Calculated properties

a (10-10)-oriented CaSb surface (P63/mmc) (16.4-Å-thick slab) was studied in MS-PBEl (remark: doubtful: the cells may differ in a second way, such as a distortion that only some of them made, so their differences needn't come from the stated change), where its surface energy per unit area equals 0.39 J/m².

Within vdW-DF2, the (001) surface of Y2NiAl4Si2 (I4/mmm) (9.5 Å film) (remark: doubtful: it includes the strain energy of another functional's geometry) is found to have a surface energy per unit area of 1.09 J/m².

Within rigid-ion Morse (force field), a (11-20)-oriented ZnSiO3 surface (R3m) (11.0-Å-thick slab) is found to have a surface energy per unit area of 0.33 J/m².

Within HSE06 hybrid DFT, a (100)-oriented MnInF3 surface (Ama2) (6.1-Å-thick slab) (remark: not the ground state) is found to have a surface energy per unit area of 0.18 J/m².

Within BEEF-vdW, a (100)-oriented AgCoY4 surface (C2/c) (12.2-Å-thick slab) (remark: doubtful: it includes the strain energy of another functional's geometry) is found to have a surface energy per unit area of 1.14 J/m².

a (001)-oriented LaCaSi2 surface (Cmcm) (13.1-Å-thick slab) was studied in BLYP (remark: doubtful: it includes the strain energy of another functional's geometry), where its surface energy per unit area equals 0.70 J/m².

a (10-11)-oriented AgPt2 surface (P-3m1) (13.6-Å-thick slab) was studied in r2SCAN+SOC (remark: doubtful: it includes the strain energy of another functional's geometry), where its surface energy per unit area equals 1.68 J/m².

Within r2SCAN meta-GGA, a (11-20)-oriented InAuTi4C2 surface (P-6m2) (4.6-Å-thick slab) is found to have a surface energy per unit area of 2.18 J/m².

a (110)-oriented body-centered tetragonal Ga surface (10.0-Å-thick slab) was studied in r2SCAN meta-GGA, where its surface energy per unit area equals 0.62 J/m². Measurements on Ga (Cmce) find a mean surface energy of 0.77 J/m² (293 K).

a (100)-oriented ZnTe surface (P42/mnm) (7.4-Å-thick slab) was studied in bond-order (force field), where its surface energy per unit area equals 0.63 J/m². Experimentally, ZnTe (F-43m) has a surface energy of 0.56 J/m² ((110) face, fracture energy, fracture experiments).

a (11-20)-oriented C40 TaSi2 surface (5.6-Å-thick slab) was studied in HSEsol (remark: doubtful: it includes the strain energy of another functional's geometry), where its surface energy per unit area equals 2.75 J/m².

a (100)-oriented PdBaP surface (I41md) (4.4-Å-thick slab) was studied in r2SCAN+SOC, where its surface energy per unit area equals 0.75 J/m².